Computed values

With HSE06 ΔSCF on HSE06+D3(BJ) geometries, we obtain for a Hf atom (bonded to 7 O at 2.05 to 2.54 Å and 1 F at 2.08 Å; bonded to the added F; 3.0 Å into the amorphous HfO2 from the interface) at an O dangling bond (backed by two Hf) with F in place of the O (charge 0; 1.4 Å into the amorphous HfO2 from the interface) in a stack of single-layer WSe$_2$ with an amorphous HfO$_2$ overlayer (remark: atoms' shifts narrowly missed their lab check; one small model of the interface; the frozen core made Hf's shifts 21% too large in test molecules) a Hf 4f binding energy shift with respect to the same atom without the defect of 0.25 eV.